Calculated properties

## silicon-rich hydrogenated amorphous silicon nitride (SiN:H) with 13% H (modelled as Si52N56H16), reaction Si-H + NH3 → Si-NH2 + H2 of one molecule with one Si-H bond, at one 1.49 Å bond picked as typical, with the attacked Si bonded to 1 H, 2 N and 1 Si, and the leaving H to 1 Si, with the molecule beside it, before it reacts
r2SCAN+rVV10 results
remark: the glass is a bond-switching model
distance from the attacked Si to the leaving H: 1.55 Å
distance from the attacked Si to the molecule's N: 1.98 Å
distance from the molecule's N to the transferred H: 1.02 Å
distance from the leaving H to the transferred H: 2.23 Å

## non-crystalline SiC hydrogenated to 42 at.% H (cell formula Si40C44H60), reaction Si-H + HBr → Si-Br + H2 of one molecule with one Si-H bond, at one 1.49 Å bond picked for a low transition state, with the attacked Si bonded to 1 H and 3 C, and the leaving H to 1 Si, with the molecule beside it, before it reacts
r2SCAN+rVV10 results
remark: the glass is a bond-switching model
distance from the attacked Si to the leaving H: 1.52 Å
distance from the attacked Si to the molecule's Br: 3.67 Å
distance from the molecule's Br to the transferred H: 1.47 Å
distance from the leaving H to the transferred H: 1.50 Å